Calculated properties

According to DFT (PBEsol), Zn4GeSiO8 (I-4) has a bulk modulus of 130 GPa.